- m-HfO2, substitutional Cu impurity at the Hf site, net spin 1 μB at charge -2 and 0 μB at charge -3: HSE06 configuration-coordinate difference ΔQ between the q = -2 and q = -3 equilibrium geometries 2.38 amu^½ Å, largest atomic displacement between the -2 and -3 charge states 0.26 Å
- quartz (SiO2) (P3221, trigonal), substitutional Cu impurity at the Si site, net spin 2 μB at charge -1 and 1 μB at charge -2: HSE06 configuration-coordinate difference ΔQ between the q = -1 and q = -2 equilibrium geometries 2.43 amu^½ Å, largest atomic displacement between the -1 and -2 charge states 0.25 Å
- interstitial H near the interface of amorphous Al2O3 on amorphous InGaZnO4, 4.7 Å into the amorphous InGaZnO4 from interface 1, bonded to 1 O at charge +1, bonded to 1 In + 1 Zn at charge -1: HSE06 (remark: one site in one model; one charge is only metastable; the glass itself may hold the carrier; includes a wider rearrangement of the stack; not converged with the cell's size; its depth differs with its charge; this method missed its lab check; includes rebonding) configuration-coordinate difference ΔQ between the +1 and -1 charge states 31.2 amu^½ Å
- 4H-SiC (P63mc, hexagonal), substitutional O impurity at the C site, on the quasi-cubic site of C, net spin 1 μB at charge +1 and 0 μB at charge 0, in a metastable form at charge +1: DD-r2SCAN configuration-coordinate difference ΔQ between the q = +1 and q = 0 equilibrium geometries 4.08 amu^½ Å, largest atomic displacement between the +1 and 0 charge states 0.58 Å
- AlN, substitutional Ge impurity at the Al site, net spin 0 μB at charge +1 and 1 μB at charge 0: r2SCAN (remark: one charge is never the lowest (negative U)) configuration-coordinate difference ΔQ between the q = +1 and q = 0 equilibrium geometries 2.24 amu^½ Å, largest atomic displacement between the +1 and 0 charge states 0.20 Å
- InGaZnO4 (P2/m, monoclinic), zinc–oxygen divacancy, with its cations ordered, on the O site with 2 Ga + 2 Zn neighbours at a mean 1.99 Å, net spin 1 μB at charge +1 and 0 μB at charge 0: HSE06 (remark: one charge is never the lowest (negative U)) configuration-coordinate difference ΔQ between the q = +1 and q = 0 equilibrium geometries 2.59 amu^½ Å, largest atomic displacement between the +1 and 0 charge states 0.11 Å
- Si, substitutional In atom neighboring a substitutional B atom, net spin 1 μB at charge -1 and 0 μB at charge -2: HSE06 (remark: the pair isn't bound at some charges) configuration-coordinate difference ΔQ between the q = -1 and q = -2 equilibrium geometries 1.40 amu^½ Å, largest atomic displacement between the -1 and -2 charge states 0.09 Å
- GaN, Ga-site vacancy neighboring a substitutional Sc impurity at the Ga site, net spin 2 μB at charge +1 and 3 μB at charge 0: r2SCAN (remark: may be a broken-symmetry spin state; the spin is unsure; the pair isn't bound at some charges; one charge would lose its carrier to a band) configuration-coordinate difference ΔQ between the q = +1 and q = 0 equilibrium geometries 1.23 amu^½ Å, largest atomic displacement between the +1 and 0 charge states 0.10 Å
- β-Si3N4, substitutional S impurity at the N site, on the N site with 3 Si neighbours at a mean 1.73 Å, net spin 0 μB at charge +1 and 1 μB at charge 0: DD-r2SCAN (remark: one charge is never the lowest (negative U)) configuration-coordinate difference ΔQ between the q = +1 and q = 0 equilibrium geometries 4.71 amu^½ Å, largest atomic displacement between the +1 and 0 charge states 0.82 Å
- interstitial C near the interface of SiO2 on 4H-SiC(1-100), 1.1 Å into the amorphous SiO2 from interface 1, bonded to 1 C + 1 O at charge +2, bonded to 1 O + 2 Si at charge -2: HSE06 (remark: one site in one model; includes a wider rearrangement of the stack; the defect moves or rebonds away from this site; this method missed its lab check; includes rebonding) configuration-coordinate difference ΔQ between the +2 and +1 charge states 21.1 amu^½ Å
- O-vacancy defect near the interface of an amorphous Al2O3 film on amorphous SiO2, 5.4 Å into the amorphous Al2O3 from interface 2, at a site bonded to 2 Al: HSE06 (remark: one site in one model; a nearby site is lower; a lower state of another sort isn't counted; includes a wider rearrangement of the stack; not converged with the cell's size; a lower structure may be missing; this method missed its lab check; includes rebonding) configuration-coordinate difference ΔQ between the +2 and 0 charge states 29.6 amu^½ Å
- β-Ga2O3, Ga-site vacancy, on the Ga site with 4 O neighbours at a mean 1.84 Å, net spin 2 μB at charge +1 and 1 μB at charge 0: r2SCAN (remark: the same atoms are lower as another defect; one charge is never the lowest (negative U); the spin is unsure) configuration-coordinate difference ΔQ between the q = +1 and q = 0 equilibrium geometries 2.96 amu^½ Å, largest atomic displacement between the +1 and 0 charge states 0.27 Å
- ordered Hf0.5Zr0.5O2 (Pc, monoclinic), O-site vacancy, on the O site with 2 Hf + 2 Zr neighbours at a mean 2.19 Å, net spin 0 μB at charge 0 and 1 μB at charge -1, in a metastable form at charge 0: DD-r2SCAN configuration-coordinate difference ΔQ between the q = 0 and q = -1 equilibrium geometries 2.22 amu^½ Å, largest atomic displacement between the 0 and -1 charge states 0.13 Å
- silicon monovacancy near the interface of HfO2 with the (001) face of silicon, 1.7 Å into the Si from interface 1, the upper (001) face of Si against HfO2, at a site bonded to 4 Si: HSE06 (remark: one site in one model; includes a wider rearrangement of the stack; not converged with the cell's size; this method missed its lab check; includes rebonding) configuration-coordinate difference ΔQ between the +1 and -1 charge states 18.9 amu^½ Å
- unsaturated bond on a Si atom bonded to three O atoms, close to the interface of SiO2 on Si(110), 4.3 Å into the amorphous SiO2 from interface 2: HSE06 (remark: one site in one model; this method missed its lab check; includes rebonding) configuration-coordinate difference ΔQ between the +1 and 0 charge states 13.8 amu^½ Å